Compound, Space group, Method, Spin-splitting energy ΔE (VB) [meV], Linear-in-k valence-band spin-splitting parameter [eV Å], Spin splitting of the conduction band [meV], Spin-splitting coefficient α for conduction electrons [eV Å]
CdGaAlSe3S, P1, r2SCAN+SOC, 21, 0.22, 0.00, 0.09